Simulation summary

rev-vdW-DF2 gives the reaction Ru(CH2CHCH2)(cod)* → Ru(cod)* + CH2CHCH2* on Ru(0001) (cod: 1,5-cyclooctadiene) (remark: this method puts whole depositions too far uphill) a reaction energy (each species adsorbed separately) of -0.22 eV.

r²SCAN+rVV10//rev-vdW-DF2 gives the elementary step Al(CH3)F2* + * → Al(CH3)F* + F* on Mo(110) (remark: this method puts whole depositions too far uphill) a reaction energy (each species adsorbed separately) of 0.49 eV.